DFT results

According to AM05, YLuRu$_4$Ge$_2$Si$_2$ (space group Amm2) has an average volume per atom of 16.6 Å³ per atom. According to LDA+SOC, TiCu3 (space group P4/mmm) has a density of states within about 0.2 eV of the Fermi energy of 0.735 states/eV per atom and an average electron speed at the Fermi level of 4.074 10⁵ m/s. According to rVV10, NiAs-type TiSe has a theoretical band gap of 0.00 eV. According to DFT-r2SCAN, TaNb$_3$CN$_3$ (space group P4mm) has a cell length a of 3.096 Å, a c-axis length of 9.057 Å, a theoretical density of 9.823 g/cm3 and an average nearest-neighbor distance of 2.195 Å. At the DFT (LDA) level, Mg$_2$Cd$_2$Zn$_2$Se$_5$S (space group C2) (remark: doubtful: it includes the strain energy of another functional's geometry) shows an enthalpy of mixing ΔH$_{mix}$ from the Imm2 end members MgCdZnS$_3$ and MgCdZnSe$_3$ of -0.042 meV per atom. According to TPSSh, TeS$_2$ (space group P$\bar{3}$m1) (-3% (0001) biaxial strain) has a theoretical E$_g$ (direct) of 0.991 eV. According to rev-vdW-DF2, Sc3AlC (space group P63/mmc) has an average volume per atom of 18.3 Å³ per atom. At the PBE0 level, NiSe$_6$Br$_2$ (space group P$\bar{1}$) shows a theoretical band gap of 2.49 eV. According to DFT-r2SCAN, CdZn$_3$Se$_4$ (space group R3m) (-2.4% (11$\bar{2}$0) biaxial strain) (remark: without LO-TO splitting) has a highest optical phonon frequency at Γ of 245 cm⁻¹. At the Stillinger-Weber (force field) level, Zn$_2$HgSTe$_2$ (space group Imm2) shows a compression modulus of 62 GPa. At the DFT-r2SCAN level, HfZrAsP (space group P6$_3$mc) shows a formation energy from the elements of -1.44 eV per atom. At the r2SCAN+D3(BJ) level, Ca2Ta2O7 (space group C2/m) shows a highest phonon frequency at q = 0 for the cell used in the calculation of 912.0 cm⁻¹. At the HSE12s+SOC level, In$_2$BBi$_3$ (space group Cm) shows an average volume per atom of 26.7 Å³ per atom. At the MS0 level, LaAu$_2$Pb$_2$ (space group I4/mmm) shows a formation energy from the elements of -0.45 eV per atom. According to vdW-DF3-opt1, Cr$_4$Ga (space group I4/m) has an average volume per atom of 11.7 Å³ per atom. According to MACE-MPA-0 (machine-learned potential), MgHg$_4$STe$_4$ (space group Imm2) (uniaxial strain ε = -2% along [001]) has an average volume per atom of 34.2 Å³ per atom. At the DFT-HSE06 level, SrCu$_2$SiS$_3$Se (space group P1) (-0.8% (001) biaxial strain) shows a theoretical E$_g$ (direct) of 2.589 eV. At the DFT-r2SCAN level, ZrPd2Au (space group I4/mmm) (at 5 GPa) shows a cell length a of 4.027 Å, a c-axis length of 8.032 Å, a theoretical density of 12.78 g/cm3, an average nearest-neighbor distance of 2.843 Å, a shortest Pd–neighbor distance in the first coordination shell of 2.843 Å and a longest Pd–X distance (X = first-shell neighbor) of 2.847 Å. According to DFT-r2SCAN, Al$_2$CO (space group I$\bar{4}$2d) has a hole effective mass (harmonic mean over directions) of 1.310 m0 and an energy relative to the R$\bar{3}$m phase of 20.30 meV per atom. According to SevenNet-0 (machine-learned potential), Sr$_2$CaZn (space group P4mm) (remark: without LO-TO splitting) has a highest optical phonon frequency at Γ of 142 cm⁻¹. According to DFT-PBEsol, Ti$_3$MoCu$_2$ (space group P4/mmm) has an average volume per atom of 14.5 Å³ per atom. According to DFT-HSE06, Ta$_4$V$_2$C$_3$ (space group P3m1) (remark: doubtful: it includes the strain energy of another functional's geometry) has a formation energy from the elements of -0.68 eV per atom. At the DFT-r2SCAN level, LuCo$_2$BGe (space group I4mm) shows an average volume per atom of 12.8 Å³ per atom. At the DFT (LDA) level, Ta₃NbAsBi₃ (space group Cm, #8) shows a density of states within about 0.2 eV of the Fermi energy of 0.352 states/eV per atom.